DFT results

* Co1 H8 K1 (I$\bar{4}$m2, #119): DFT-HSE06 calculated band gap 5.3 eV
* Li1 Mn1 Te2 (P3$_{1}$21, #152): DFT-r2SCAN calculated band gap 0.0 eV
* Au1 Cs1 S3 (P2$_{1}$/m, #11): DFT-HSE06 calculated band gap 2.3 eV
* Cs2 F6 Sb1 Tl1 (Fm$\bar{3}$m, #225): DFT-HSE06 calculated band gap 3.2 eV